Simulation summary

1. first saddle point along the path for aqueous-phase Si–N cleavage by HF2⁻ in a SiF3–N(SiH3)2 cluster representing silicon nitride, 4 further explicit waters, etchant at 1 mol/L, associative path; at this point: Si-F forms: ωB97M-V/SMD//B3LYP-D4 WBI of the Si–N bond to the leaving group 0.81, partial charge on the central Si from IAO population analysis 2.03 e, IAO partial charge of the leaving nitrogen atom -1.35 e, Wiberg bond index of the forming Si–F bond 0.12
2. first intermediate in the aqueous cleavage of the Si-N bond of Si(NH2)(OH)2-NH2 (a cluster model of silicon nitride) by OH⁻ with N(CH3)4⁺, 3 further explicit waters, etchant at 1 mol/L, its parts already together, associative path; at this point: adduct: ωB97M-V/SMD//B3LYP-D4 WBI of the Si–N bond to the leaving group 0.71, partial charge on the central Si from IAO population analysis 1.79 e, IAO partial charge of the leaving nitrogen atom -1.01 e